Calculated properties

According to LAK on r²SCAN geometries, a Ga atom (with a share of the trapped electrons; neighbours O at 1.87, 1.92 and 1.93 Å; nearest metal Zn at 2.34 Å; 3.14 Å from the defect) at interstitial H (charge -1; as a hydroxyl; nearest metals In at 2.5 Å, Ga at 2.6 Å, In at 2.8 Å, In at 2.8 Å and Zn at 2.9 Å) in amorphous InGaZnO4 with a low mass density of 5.53 g cm⁻³ (remark: such values missed their lab check; a learned potential made the glass; it may ionize in a larger cell; metals trap two of the electrons, and in HSE06 such forms are almost never as stable as charge +1) has a quadrupole coupling C_Q of ⁷¹Ga of 26.5 MHz and a field-gradient asymmetry η of 0.71.